First-principles data

Sc8ZrN6 [R-3], at 1.5 GPa by PBEsol -> atomic volume 13.7 Å3/atom
CdSeO4 [Cmcm] by optPBE-vdW -> formation energy per atom -0.96 eV/atom [experiment: CdSeO4 (phase not stated): formation enthalpy -633 kJ/mol (single crystal, 298 K)]
C4HN5 [P21/c], at 4 GPa by DD-r2SCANH -> theoretical smallest valence-to-conduction band gap at the same k-point 6.234 eV
epsilon1-Cu3Ge by PBEsol -> formation energy per atom -0.04 eV/atom